First-principles data

At the PBE+U level, FeGd3O6 (Cmc2_1) shows a unit-cell parameter a of 9.059 angstrom, a b-axis length of 11.37 angstrom and a unit-cell edge length c of 5.557 angstrom.

According to GGA-PBEsol, YAl2 (Fd-3m) has an electronic density of states near the Fermi level (within about 0.2 eV) of 0.599 states/eV per atom and a melting point of 1793 K. In experiments on YAl2 (Fd-3m), the melting point is 1758 K.

According to RPBE, NaCl-type AsSc has an electronic density of states near the Fermi level (within about 0.2 eV) of 0.132 states/eV per atom.

According to GGA-PBEsol, Be2Cd3S4Te (I-4m2) (remark: doubtful) has an average high-frequency dielectric constant of 7.188 and a mean long-wavelength refractive index of 2.681.

According to GGA-PBEsol, GaAlN2 (P3m1) has a unit-cell parameter a of 3.147 angstrom, a unit-cell edge length c of 5.098 angstrom, a ρ of 4.738 g/cm3 and an avg. NN distance rNN of 1.909 angstrom.

According to LDA, a sheet of Sb4Se3Te3 (-1.5% biaxial strain in its plane) has a theoretical direct band gap of 0.661 eV.

At the r²SCAN level, a nanosheet of MoS4Sn shows a work function Φ of 5.9 eV.

At the rVV10 level, BrKO3 (R3m) (shear strain of +4.5% between the [0001] and [11-20] directions) shows an electron effective mass m* of 0.72 m_0.

At the MACE-MPA-0 (machine-learned potential) level, RuNiSi2 (P21) (-1% biaxial strain in the (001) plane) shows a strain energy per atom of 2.346 meV/atom and an average in-plane normal stress (+ tensile, − compressive) of -3.146 GPa.

At the GGA-PBE level, PbSi9 (I-4) shows an electron effective mass m* of 0.27 m_0.

According to MACE-MPA-0 (machine-learned potential), ClIn3O4 (P4/mmm) has a mean atomic volume of 15 A^3/atom.

According to GGA-PBE, BaCaMgO8Si2Sr (P3m1) (remark: doubtful) has a hole eff. mass (directional harmonic avg.) of 2.843 m_0.

According to GGA-PBE, CsCl-type AuLi (Pm-3m) has an electronic density of states near the Fermi level (within about 0.2 eV) of 0.240 states/eV per atom and a ⟨vF⟩ of 11.07 10⁵ m/s.

According to GGA-PBE, orthorhombic CaHfO3 (Pnma) (+0.5% biaxial strain in the (100) plane) (remark: doubtful: it includes the strain energy of another functional's geometry) has a strain energy per atom of -4.259 meV/atom.

At the mBJ level, HgPbSeTe (R3m) shows an electron effective mass m* of 0.14 m_0.

According to MACE-MPA-0 (machine-learned potential), CMo2N2Ta (Amm2) (remark: without LO-TO splitting) has a highest phonon wavenumber at q = 0 (without LO–TO splitting) of 594 cm^-1.

According to GGA-PBE, Ge2Re (I4/mmm) (remark: without LO-TO splitting) has a highest phonon wavenumber at q = 0 (without LO–TO splitting) of 253 cm^-1.

At the GGA-PBE level, InGa2Al2Sb5 (Cm) (+2.4% biaxial strain in the (010) plane, other dimensions held) shows an avg. NN distance rNN of 2.751 angstrom, a minimum first-shell distance around Ga of 2.735 angstrom and a maximum first-shell bond length around gallium of 2.769 angstrom.

According to MACE-MPA-0 (machine-learned potential), InN3ScY (I4mm) ((100)-plane biaxial strain: -1%) has a mean atomic volume of 13 A^3/atom.

At the MACE-MPA-0 (machine-learned potential) level, S2SeTeZn4 (P3m1) shows a ΔHf of -0.7 eV per atom.

According to GGA-PBEsol, Sn4SeTe3 (P4/mmm) has a unit-cell parameter a of 4.387 angstrom, a unit-cell edge length c of 12.43 angstrom, a ρ of 6.503 g/cm3, an avg. NN distance rNN of 3.061 angstrom, a minimum first-shell distance around Te of 3.102 angstrom and a maximum first-shell bond length around tellurium of 3.224 angstrom.

At the r2SCAN+rVV10 level, graphite (C) (P63/mmc) (+1.12% shear strain between [1-100] and [11-20]) shows a theoretical band gap Eg of 0.0 eV. Measurements on unstrained C (graphite, P63/mmc) find a band gap of 0.0 eV (0 K).

According to GGA-PBE, CsLiO6Ta2 (Fm-3m) (pressurized to 2.5 GPa) has a theoretical band gap Eg of 2.2 eV.

According to HSE06@PBE, BrClIn2 (Amm2) has a theoretical direct band gap of 1.639 eV.